Calculated properties

Within r2SCAN+rVV10, Pnma Co2Si(001) grown on R-3 ZnPtF6(01-12) (remark: this method failed a lab check: work of separation) is found to have a work of separation of 1.19 J/m².
Within r2SCAN+rVV10, P-4m2 InGaAs2(100) [zincblende (110)] grown on Pm-3m ScF3(110) is found to have a work of separation of 0.86 J/m², a shortest distance across of 1.99 Å and an interface dipole of -1.18 eV.